transition-state theory on ωB97M-V//r2SCAN+rVV10 (no better than guessing on published processes) predicts that the initial uptake of HfCl4 with no inhibitor on amorphous Si3N4 with 4.3 NH2 and 4.3 NH per nm² versus amorphous SiO2 with 4.1 OH per nm² (precursor at 10 Pa) (remark: r2SCAN+rVV10 missed its lab check on sticking probabilities; first steps on ideal surfaces, not a film's selectivity; one patch of a glass that a learned potential made; the slab has a lower form; this approach missed its lab check on selectivity; uptake on Si3N4 may be too high) has a log10 of the uptake rate on Si3N4 over that on SiO2 (150 °C) of 0.0, a log10 of the uptake rate on Si3N4 over that on SiO2 (250 °C) of 0.0 and a log10 of the uptake rate on Si3N4 over that on SiO2 (350 °C) of 0.0.